First-principles data

Within r²SCAN, ordered CoRh2Ga0.5Al0.5 (space group P4/mmm) is found to have an imaginary dielectric function ε2 (interband only) at 3 eV of 18 and an imaginary dielectric function ε2 (interband only) at 5 eV of 6.1.

ordered Pa3PTe1.5S0.5 (space group C2/m) was studied in r2SCAN+rVV10, where its electric field gradient Vzz at P equals 0.65 ×10²¹ V/m², its quadrupole asymmetry parameter for phosphorus equals 0.04, its electric field gradient Vzz at S equals 0.23 ×10²¹ V/m², its quadrupole asymmetry parameter for sulfur equals 0.17, its magnitude of the S quadrupole coupling constant equals 0.394 MHz and its highest pure quadrupole resonance frequency of sulfur equals 0.198 MHz.